Relaxed structures from a DFT study of Co(EtCp)2 adsorbed on bare Cu(111)

They can include metastable forms and reference structures, such as a clean host or a free molecule. Learned potentials proposed many of the starting structures, and made any amorphous part.

A slab (C14CoCu108H18), relaxed in r2SCAN+rVV10 with the first 54 atoms held:
141
Lattice="13.0813 0 0 -6.5407 11.3288 0 0 0 30" pbc="T T F"
Cu 2.907 0 5
Cu 7.267 0 5
Cu 11.628 0 5
Cu 0.727 1.259 5
Cu 5.087 1.259 5
Cu 9.448 1.259 5
Cu -1.454 2.518 5
Cu 2.907 2.518 5
Cu 7.267 2.518 5
Cu 0.727 3.776 5
Cu 5.087 3.776 5
Cu 9.448 3.776 5
Cu -1.454 5.035 5
Cu 2.907 5.035 5
Cu 7.267 5.035 5
Cu -3.634 6.294 5
Cu 0.727 6.294 5
Cu 5.087 6.294 5
Cu -1.454 7.553 5
Cu 2.907 7.553 5
Cu 7.267 7.553 5
Cu -3.634 8.811 5
Cu 0.727 8.811 5
Cu 5.087 8.811 5
Cu -5.814 10.07 5
Cu -1.454 10.07 5
Cu 2.907 10.07 5
Cu 1.454 0 7.056
Cu 5.814 0 7.056
Cu 10.174 0 7.056
Cu -0.727 1.259 7.056
Cu 3.634 1.259 7.056
Cu 7.994 1.259 7.056
Cu 1.454 2.518 7.056
Cu 5.814 2.518 7.056
Cu 10.174 2.518 7.056
Cu -0.727 3.776 7.056
Cu 3.634 3.776 7.056
Cu 7.994 3.776 7.056
Cu -2.907 5.035 7.056
Cu 1.454 5.035 7.056
Cu 5.814 5.035 7.056
Cu -0.727 6.294 7.056
Cu 3.634 6.294 7.056
Cu 7.994 6.294 7.056
Cu -2.907 7.553 7.056
Cu 1.454 7.553 7.056
Cu 5.814 7.553 7.056
Cu -5.087 8.811 7.056
Cu -0.727 8.811 7.056
Cu 3.634 8.811 7.056
Cu -2.907 10.07 7.056
Cu 1.454 10.07 7.056
Cu 5.814 10.07 7.056
Cu 2.178 1.246 9.097
Cu 6.533 1.243 9.104
Cu 10.892 1.245 9.095
Cu -0.007 2.506 9.098
Cu 4.357 2.504 9.103
Cu 8.71 2.501 9.093
Cu 2.18 3.764 9.096
Cu 6.534 3.763 9.104
Cu 10.896 3.764 9.099
Cu -0.006 5.025 9.099
Cu 4.355 5.022 9.104
Cu 8.71 5.027 9.093
Cu -2.189 6.285 9.098
Cu 2.174 6.281 9.102
Cu 6.532 6.282 9.103
Cu -0.007 7.541 9.102
Cu 4.352 7.539 9.104
Cu 8.711 7.545 9.099
Cu -2.189 8.8 9.102
Cu 2.172 8.796 9.104
Cu 6.53 8.799 9.103
Cu -4.368 10.059 9.103
Cu -0.008 10.056 9.104
Cu 4.349 10.054 9.099
Cu -2.186 11.315 9.103
Cu 2.17 11.309 9.098
Cu 6.532 11.313 9.095
Cu 0.721 1.236 11.123
Cu 5.078 1.24 11.148
Cu 9.43 1.234 11.129
Cu 2.899 2.498 11.142
Cu 7.256 2.498 11.147
Cu 11.62 2.49 11.135
Cu 0.727 3.761 11.123
Cu 5.077 3.757 11.147
Cu 9.425 3.759 11.107
Cu -1.463 5.028 11.134
Cu 2.898 5.017 11.147
Cu 7.255 5.018 11.145
Cu 0.719 6.278 11.145
Cu 5.076 6.276 11.146
Cu 9.432 6.282 11.132
Cu -1.464 7.538 11.143
Cu 2.896 7.534 11.148
Cu 7.255 7.536 11.146
Cu -3.645 8.794 11.146
Cu 0.716 8.793 11.148
Cu 5.075 8.793 11.146
Cu -1.464 10.052 11.147
Cu 2.896 10.051 11.149
Cu 7.257 10.051 11.142
Cu -3.643 11.31 11.144
Cu 0.716 11.309 11.149
Cu 5.075 11.305 11.133
H 9.727 3.933 13.587
H 1.5 1.994 13.704
H 11.087 1.616 13.791
C 10.778 3.832 13.825
H 12.955 0.127 13.894
C 11.5 2.603 13.939
C -1.422 4.894 14.189
H -1.678 5.942 14.223
C -0.254 2.897 14.389
H 8.798 1.78 14.517
C -0.169 4.317 14.538
C 0.857 1.927 14.598
C 0.416 0.482 14.776
H 0.706 4.858 14.868
H -5.257 11.161 14.895
H 7.978 0.374 15.171
C 8.426 1.331 15.44
H 1.478 2.262 15.434
H 12.85 0.359 15.648
Co -1.652 3.577 15.728
H 7.631 1.97 15.827
H 10.28 0.425 16.08
H 8.778 4.014 16.441
C 9.538 1.131 16.465
C 9.735 3.718 16.843
C 10.241 2.381 16.891
C -2.346 4.604 17.341
H 9.121 0.661 17.364
C 11.568 2.461 17.427
H -2.422 5.679 17.391
H -0.843 1.625 17.559
C -1.212 3.824 17.709
H -0.276 4.203 18.089

A slab (C14CoCu108H18), relaxed in r2SCAN+rVV10 with the first 54 atoms held:
141
Lattice="13.0813 0 0 -6.5407 11.3288 0 0 0 30" pbc="T T F"
Cu 2.907 0 5
Cu 7.267 0 5
Cu 11.628 0 5
Cu 0.727 1.259 5
Cu 5.087 1.259 5
Cu 9.448 1.259 5
Cu -1.454 2.518 5
Cu 2.907 2.518 5
Cu 7.267 2.518 5
Cu 0.727 3.776 5
Cu 5.087 3.776 5
Cu 9.448 3.776 5
Cu -1.454 5.035 5
Cu 2.907 5.035 5
Cu 7.267 5.035 5
Cu -3.634 6.294 5
Cu 0.727 6.294 5
Cu 5.087 6.294 5
Cu -1.454 7.553 5
Cu 2.907 7.553 5
Cu 7.267 7.553 5
Cu -3.634 8.811 5
Cu 0.727 8.811 5
Cu 5.087 8.811 5
Cu -5.814 10.07 5
Cu -1.454 10.07 5
Cu 2.907 10.07 5
Cu 1.454 0 7.056
Cu 5.814 0 7.056
Cu 10.174 0 7.056
Cu -0.727 1.259 7.056
Cu 3.634 1.259 7.056
Cu 7.994 1.259 7.056
Cu 1.454 2.518 7.056
Cu 5.814 2.518 7.056
Cu 10.174 2.518 7.056
Cu -0.727 3.776 7.056
Cu 3.634 3.776 7.056
Cu 7.994 3.776 7.056
Cu -2.907 5.035 7.056
Cu 1.454 5.035 7.056
Cu 5.814 5.035 7.056
Cu -0.727 6.294 7.056
Cu 3.634 6.294 7.056
Cu 7.994 6.294 7.056
Cu -2.907 7.553 7.056
Cu 1.454 7.553 7.056
Cu 5.814 7.553 7.056
Cu -5.087 8.811 7.056
Cu -0.727 8.811 7.056
Cu 3.634 8.811 7.056
Cu -2.907 10.07 7.056
Cu 1.454 10.07 7.056
Cu 5.814 10.07 7.056
Cu 2.177 1.245 9.095
Cu 6.534 1.245 9.104
Cu 10.891 1.242 9.096
Cu -0.008 2.506 9.099
Cu 4.358 2.505 9.1
Cu 8.712 2.503 9.099
Cu 2.177 3.763 9.096
Cu 6.535 3.763 9.104
Cu 10.892 3.763 9.099
Cu -0.009 5.021 9.1
Cu 4.357 5.021 9.1
Cu 8.712 5.025 9.101
Cu -2.192 6.287 9.095
Cu 2.176 6.281 9.096
Cu 6.534 6.281 9.104
Cu -0.01 7.543 9.096
Cu 4.354 7.538 9.103
Cu 8.712 7.542 9.103
Cu -2.191 8.802 9.102
Cu 2.171 8.797 9.102
Cu 6.532 8.798 9.103
Cu -4.369 10.058 9.104
Cu -0.009 10.058 9.102
Cu 4.349 10.052 9.099
Cu -2.187 11.316 9.104
Cu 2.171 11.312 9.101
Cu 6.53 11.31 9.094
Cu 0.722 1.228 11.113
Cu 5.078 1.239 11.147
Cu 9.432 1.236 11.138
Cu 2.904 2.495 11.134
Cu 7.257 2.498 11.146
Cu 11.607 2.495 11.127
Cu 0.728 3.76 11.133
Cu 5.077 3.757 11.145
Cu 9.429 3.759 11.137
Cu -1.475 5.028 11.124
Cu 2.901 5.018 11.136
Cu 7.256 5.017 11.146
Cu 0.719 6.283 11.122
Cu 5.076 6.275 11.145
Cu 9.434 6.278 11.146
Cu -1.468 7.538 11.14
Cu 2.897 7.534 11.144
Cu 7.255 7.535 11.146
Cu -3.646 8.794 11.149
Cu 0.715 8.794 11.143
Cu 5.075 8.792 11.147
Cu 2.895 10.05 11.147
Cu 7.255 10.05 11.148
Cu -1.465 10.051 11.148
Cu -3.644 11.309 11.15
Cu 0.716 11.308 11.146
Cu 5.073 11.303 11.133
H 0.768 6.556 13.541
H 0.162 1.52 13.657
C -0.159 2.539 13.825
H 10.697 2.339 13.973
C -1.508 2.97 14.003
C 0.689 3.676 13.993
H 1.769 3.669 13.965
H -1.493 7.276 14.245
C -1.486 4.368 14.284
C -0.129 4.816 14.289
H -2.353 4.98 14.483
C 0.367 6.204 14.508
H 2.138 1.194 14.921
C -0.693 7.182 14.985
H -0.261 8.174 15.121
H 1.229 6.182 15.182
H -4.039 10.918 15.534
Co -0.408 3.329 15.675
C 2.17 0.585 15.826
H 0.088 0.003 15.862
H -1.137 6.866 15.934
C 0.808 0.513 16.509
H 2.928 1.007 16.489
C 0.235 1.834 16.917
H 11.121 1.416 16.977
H 2.011 3.191 17.049
C -1.153 2.117 17.128
C 0.947 3.05 17.168
H -5.653 11.221 17.41
C -1.291 3.484 17.507
C 0.01 4.064 17.527
H -2.22 4 17.695
H 0.243 5.097 17.733
